Within LDA, La5Ru2Au in Fmmm is found to have a N(E) within ~0.4 eV of E$_{F}$ of 0.938 states/eV per atom.